Computed values

With EAM (force field), we obtain for TaNi₅ (space group F4̄3m, no. 216) (-1.2% uniaxial strain along [111]) (remark: without LO-TO splitting) a highest phonon wavenumber at q = 0 (without LO–TO splitting) of 467 cm^-1.
With LDA, we obtain for Na₂ZnO₂ (space group I4/mmm, no. 139) (remark: without LO-TO splitting) a highest phonon wavenumber at q = 0 (without LO–TO splitting) of 781 cm^-1.
With GGA-PBEsol, we obtain for ScLiO₂ (space group R3̄m, no. 166) (remark: without LO-TO splitting) a highest phonon wavenumber at q = 0 (without LO–TO splitting) of 811 cm^-1.
With GGA-PBEsol, we obtain for Al3N2P (space group P31m) (remark: without LO-TO splitting) a highest phonon wavenumber at q = 0 (without LO–TO splitting) of 710 cm^-1.